DFT results

CuGdPbSe3 in Cmcm, no. 63 / r2SCAN+rVV10 / distance to the convex hull: 2 meV atom⁻¹ / atomisation energy per atom: 4.44 eV/atom / density: 7.62 g/cc / formation enthalpy with spin-orbit coupling: -1.130 eV/atom; vs measured: CuGdPbSe3 (orthorhombic): density = 7.523 g/cm³ (calculated from X-ray cell)